| Crystal | System | Theory | Remark | Result |
|---|---|---|---|---|
| amorphous gallium zinc oxide (Ga:Zn = 1:2 in atomic ratio) with interstitial fluorine | site where it relaxes to a fluoride ion in the -1 charge state, d(F–Zn) = 1.91, 2.11, 2.32 Å, EF = EC, μ_F = ½E(F2) | HSE06 (relaxed in HSE06) | a learned potential made the glass; not checked against measurements; one site in one model | formation energy in charge state -1 -3.91 eV |
| HfH(NH2)F adsorbed on HfN(100) exposing both Hf and N atoms | - | rev-vdW-DF2 | this method missed its lab check | formation energy relative to Hf(s), HF(g), NH3(g) and H2(g) -3.99 eV |
| O interstitial near the amorphous La2O3/amorphous SiO2 interface | 1.8 Å into amorphous La2O3 from interface 1, bonded to 4 La at charge +2 and to 4 La at charge -2, EF at the VBM of amorphous La2O3, O2 molecule reference | r2SCAN meta-GGA | one site in one model; the defect moves or rebonds away from this site; not converged with the cell's size; not checked against measurements | defect formation energy in charge state +1 -0.77 eV; defect formation energy in charge state 0 -0.55 eV |
| interstitial oxygen near the interface between GeO2 and Ge(001) | 1.2 Å from interface 1 into the Ge, 2×Ge bonds at Q = 0, 2×Ge bonds at Q = -2, EF at Ge valence-band top, chemical potential from the isolated O2 molecule | HSE06 hybrid DFT | one site in one model; its rebonding leaves an atom further out short of a bond; its depth differs with its charge; not checked against measurements | defect formation energy in charge state -1 -0.52 eV |
| In_Al point defect close to the interface of amorphous Al2O3 on amorphous InGaZn4O7 | 1.7 Å into the amorphous Al2O3 from interface 2, at a site bonded to 5 O, Fermi level at the VBM of amorphous InGaZn4O7, against tetragonal In and fcc Al | HSE06 hybrid DFT | one site in one model; a hybrid's energy for a metal is a doubtful reference; not checked against measurements | defect formation energy in charge state 0 4.24 eV |
| CH2CCHCHCHCHCC adsorbed on the Al/Cu-terminated (101) surface of θ-CuAl2 | - | r2SCAN+rVV10//rev-vdW-DF2 | the same calculation in rev-vdW-DF2 missed its lab check | formation energy relative to CH4(g) and H2(g) 11.55 eV |
| oxygen vacancy (V_O) in the vicinity of the β-Ga2O3(-201)/amorphous SiO2 interface | 1.7 Å into the β-Ga2O3 from interface 2, at a site bonded to 3 Ga, Fermi level at the VBM of β-Ga2O3, against O2 molecules | HSE06 hybrid DFT | one site in one model; includes a wider rearrangement of the stack; not checked against measurements | defect formation energy in charge state +1 0.92 eV |
| V_O defect in the interface region of HfO2 on GaAs(110) | 3.2 Å into the amorphous HfO2 from interface 1, the upper (110) face of GaAs against HfO2, at a site bonded to 4 Hf, Fermi level at the VBM of GaAs, against O2 molecules | HSE06 hybrid DFT | one site in one model; not checked against measurements | defect formation energy in charge state +1 5.83 eV; defect formation energy in charge state 0 6.27 eV |
| F on O's site in amorphous In-Ga-Zn oxide (In:Ga:Zn = 1:3:6) | mean over sites, Fermi level at the conduction band minimum, against ½F2 and ½O2 | DD-PBE0 | a learned potential made the glass; not checked against measurements | formation energy in charge state +1 -0.10 eV |
| rhodium cyclo[CCH2CH2CHCHCH2CH2CH] fragment on Rh(211) with a 15.0 O/nm² precoverage | surface cell area 1.07 nm² | r2SCAN+rVV10//rev-vdW-DF2 | the same calculation in rev-vdW-DF2 missed its lab check on clean surfaces; the surface itself rearranges; the search may have missed a lower arrangement of the layer; the slab's lower magnetic state isn't used | formation energy relative to Rh(s), CH4(g) and H2(g) 8.28 eV |
| an O vacancy near the interface of HfO2 on GaN(0001) | 3.7 Å into the amorphous HfO2 from interface 1, the Ga face, (0001), of GaN against HfO2, at a site bonded to 3 Hf, Fermi level at the VBM of GaN, against O2 molecules | r2SCAN meta-GGA | one site in one model; not converged with the cell's size; not checked against measurements | defect formation energy in charge state +1 3.51 eV |
| interstitial hydrogen close to the interface between Si3N4 and GaN(1-100) | 1.3 Å into the amorphous Si3N4 from interface 2, bonded to 1 N at charge +1, bonded to 1 Si at charge -1, Fermi level at the VBM of GaN, against H2 molecules | HISS | one site in one model; the H stays a proton, with its electrons on the stack's own atoms; not checked against measurements | defect formation energy in charge state 0 1.98 eV |
| COH adsorbed on Al/Cu-terminated η2-CuAl(001) (axes b < c < a) | - | optB88-vdW//rev-vdW-DF2 | the same calculation in rev-vdW-DF2 missed its lab check | ΔE_form with CH4, H2O and H2 gases as the energy reference 2.42 eV |
| N_O point defect close to the interface of amorphous HfO2 on amorphous InGa3Zn2O8 | 1.5 Å into the amorphous InGa3Zn2O8 from interface 1, at a site bonded to 2 Ga + 1 Hf, Fermi level at the VBM of amorphous InGa3Zn2O8, against N2 molecules and O2 molecules | HSE06 hybrid DFT | one site in one model; includes a wider rearrangement of the stack; not converged with the cell's size; not checked against measurements | defect formation energy in charge state +1 1.41 eV |
| O-precovered Mo(110) (10.7 O per nm²) with adsorbed OOH | surface cell area 1.12 nm² | rev-vdW-DF2 | this method missed its lab check on clean surfaces; a bond is so stretched that an adsorbate may be little more than its pieces; a pose with a barely broken bond is lower; includes a transfer of charge that depends on the cell, and is probably overstated; an adsorbed state may be short-lived; the layer has a lower arrangement that the search missed | formation energy relative to H2O(g) and H2(g) 1.85 eV |
| CH2C adsorbed on an aluminum-terminated Al3Ti(110) slab precovered with 10.7 carbon atoms per nm² | surface cell area 1.4 nm² | optB88-vdW//rev-vdW-DF2 | the same calculation in rev-vdW-DF2 missed its lab check on clean surfaces; the surface itself rearranges; the layer rearranges into a lower form than its reference; the layer has a lower arrangement that the search missed; may include a further rebuilding of the surface | formation energy relative to CH4(g) and H2(g) 1.55 eV |
| interstitial H in amorphous In-Ga-Zn-O with an In:Ga:Zn atomic ratio of 2:2:1 | mean over 3 sites with 3 In around the hydroxyl's O, Fermi level at the conduction band minimum, against ½H2 | HSE06 hybrid DFT | a learned potential made the glass; not checked against measurements | formation energy in charge state +1 -0.76 eV |
| Zr(CH3)CpCl2 adsorbed on Al-terminated D023-ZrAl3(110) | - | r2SCAN+rVV10//rev-vdW-DF2 | the same calculation in rev-vdW-DF2 missed its lab check | formation energy relative to Zr(s), CH4(g), HCl(g) and H2(g) 1.18 eV |
| CH3C(CH)O adsorbed on RuAl(110) exposing both Al and Ru atoms | - | r2SCAN+rVV10//rev-vdW-DF2 | the same calculation in rev-vdW-DF2 missed its lab check; the slab's lower magnetic state isn't used | ΔE_form with CH4, H2O and H2 gases as the energy reference 2.17 eV |
| CH2OH on the (211) surface of iridium precovered with 1.8 CH2CHCH2 species per nm² | surface cell area 1.09 nm² | optB88-vdW//rev-vdW-DF2 | the same calculation in rev-vdW-DF2 missed its lab check on clean surfaces | ΔE_form with CH4, H2O and H2 gases as the energy reference 0.39 eV |
| vacant As site near the interface of Al2O3 with As-terminated GaAs(001) | 3.6 Å into the GaAs from interface 1, the upper As-terminated (001) face of GaAs against Al2O3, at a site bonded to 4 Ga, Fermi level at the VBM of GaAs, against grey As | r2SCAN meta-GGA | one site in one model; not converged with the cell's size; not checked against measurements | defect formation energy in charge state -1 3.39 eV |
| interstitial carbon near the interface of nitridated SiO2 on 4H-polytype SiC(11-20) | 0.9 Å into the 4H-SiC from interface 2, bonded to 1 O at charge +2, bonded to 1 N + 3 Si at charge -2, Fermi level at the VBM of 4H-SiC, against graphite | HISS | one site in one model; not checked against measurements | defect formation energy in charge state +1 3.86 eV; defect formation energy in charge state 0 5.12 eV; defect formation energy in charge state -1 8.30 eV |
| NiCl at Ni-terminated Ni2Si(100) (δ phase, b < a < c axis convention) precovered by 5.7 Cl per nm² | surface cell area 1.05 nm² | r2SCAN+rVV10//rev-vdW-DF2 | the same calculation in rev-vdW-DF2 missed its lab check on clean surfaces; an adsorbed state may be short-lived | formation energy relative to Ni(s), HCl(g) and H2(g) -1.11 eV; shift in adsorption energy vs. the clean surface (positive if weaker) 0.34 eV |
| atomic H adsorbed on Co/Si-terminated CoSi(100) precovered with 6.0 I per nm² | 1.17 nm² cell | RPBE//rev-vdW-DF2 | the same calculation in rev-vdW-DF2 missed its lab check on clean surfaces | E_f [reference species: H2(g)] 0.02 eV; shift in adsorption energy vs. the clean surface (positive if weaker) 0.14 eV |